1. Y5PtGa2 (I4/mcm): r2SCAN meta-GGA mean Bader charge (Y) 1.41 e, mean Bader charge (Pt) -3.12 e, mean Bader charge (Ga) -1.98 e
2. Y6CdSi2S14 (P3): r2SCAN meta-GGA mean Bader charge (Y) 2.06 e, mean Bader charge (Cd) 0.91 e, mean Bader charge (Si) 2.71 e, mean Bader charge (S) -1.34 e
3. NbRhPtZn (I-4m2): r2SCAN meta-GGA mean Bader charge (Nb) 1.47 e, mean Bader charge (Rh) -0.63 e, mean Bader charge (Pt) -1.12 e, mean Bader charge (Zn) 0.28 e
4. Pd4Cu3Ge2 (C2/m): r2SCAN meta-GGA mean Bader charge (Pd) -0.33 e, mean Bader charge (Cu) 0.19 e, mean Bader charge (Ge) 0.38 e